{"formula": "orthorhombic Ta2O5", "sg": "Cmmm", "case": "Ta-site Pd (Pd_Ta), Pd doping level: 8.33%", "xc": "DD-r2SCANH", "net spin magnetization integrated over the cell [μ_B]": 1, "largest atomic spin magnetic moment [μ_B]": 0.376}
{"formula": "IrRh2", "sg": "I41/amd", "case": "(001) surface, 5.7 Å film", "xc": "PBEsol+DMFT", "maximum long-time d-shell magnetic moment in the paramagnetic phase [μ_B]": 0.137, "largest instantaneous d-shell moment m_inst [μ_B]": 1.314, "mass enhancement m*/m": 1.146}
{"formula": "tetragonal GaIn4P4As", "sg": "I-4m2", "case": "neutral In monovacancy (V_In) (next to 4 P), supercell size: 30 atoms", "xc": "r2SCAN", "remark": "doubtful: the moment doesn't fit the electron count, so bands are partly filled on this k-mesh", "net spin magnetization integrated over the cell [μ_B]": 2.468, "largest atomic spin magnetic moment [μ_B]": 0.422}
{"formula": "tetragonal Zn2CoSc3", "sg": "P4/mmm", "case": "(110) slab, d_slab = 9.0 Å", "xc": "LDA", "density of states within about 0.2 eV of the Fermi energy [states/eV per atom]": 0.816, "largest atomic spin magnetic moment [μ_B]": 0.000}
{"formula": "cubic SnHgCa2", "sg": "Fm-3m", "case": "(110) slab, d_slab = 8.0 Å", "xc": "r2SCAN", "⟨dNN⟩ [Å]": 3.257, "separation of the film's two opposite outermost atomic planes [Å]": 5.527, "minimum atomic pair distance r_min [Å]": 3.238}
{"formula": "orthorhombic Rh2Ta", "sg": "Pnma", "case": "(001) slab, d_slab = 8.2 Å", "xc": "r2SCAN", "⟨dNN⟩ [Å]": 2.510, "separation of the film's two opposite outermost atomic planes [Å]": 6.564, "minimum atomic pair distance r_min [Å]": 2.434}
{"formula": "K2TiAs2", "sg": "Ibam", "case": "Nb substituting for Ti, 1 in 6", "xc": "HSE06", "remark": "doubtful", "theoretical largest eigenvalue gap in the neighborhood of the Fermi level [eV]": 0.473}
{"formula": "HfGeO4", "sg": "P-421m", "case": "(100) surface, 4.6 Å film", "xc": "r2SCAN", "VBM depth below vacuum [eV]": 8.1}
{"formula": "monoclinic SiGe", "sg": "P2_1", "xc": "MACE-MPA-0 (machine-learned potential)", "formation enthalpy [eV/atom]": 0.2}
{"formula": "orthorhombic Ni5Fe3", "sg": "Cmmm", "case": "Ni-site Pd (Pd_Ni) (site 2 of 3), 1 out of 20", "xc": "SevenNet-0 (machine-learned potential)", "substitutional energy [eV]": 0.3}
{"formula": "SrScAgTe3", "sg": "P21/m", "case": "(100) surface, 16.2 Å film", "xc": "HISS+SOC", "theoretical lowest direct band-gap energy E_dir [eV]": 1.492}
{"formula": "Ta2WMo2Si3", "sg": "C2/c", "case": "neutral W-on-Ta antisite, 32-atom cell, from the pure elements", "xc": "HSE06", "remark": "doubtful: it includes the strain energy of another functional's geometry", "formation enthalpy [eV]": 0.9}
{"formula": "orthorhombic Cu2Ti", "sg": "Cmcm", "case": "(010) slab, d_slab = 4.5 Å", "xc": "SCAN+rVV10", "work function φ [eV]": 4.7}
{"formula": "orthorhombic Cd3MgTe4", "sg": "Pmm2", "xc": "r2SCAN", "cell length a [Å]": 4.624, "b-axis lattice constant [Å]": 9.239, "c [Å]": 6.529}
{"formula": "LaAu2Ge2", "sg": "I4/mmm", "case": "Cu substituting for Au, 1 in 10", "xc": "r2SCAN+rVV10", "substitutional energy [eV]": 0.1}
{"formula": "trigonal TlPbCsBr6", "sg": "P312", "case": "(11-20) slab, d_slab = 3.8 Å", "xc": "PBEsol", "surface energy σ [J/m²]": 0.1}